First-principles data

diamond cubic silicon, (Se_Si–Au_Si) defect complex, ground-state configuration in each charge state
functional: HSE06
remark: a charge isn't stable at this strain
(0/-1) transition level above the valence band maximum under -2% biaxial (001) in-plane strain, for the lowest-energy orientation: 0.962 eV
(0/-1) transition level above the valence band maximum under +2% biaxial (001) in-plane strain, for the lowest-energy orientation: 0.904 eV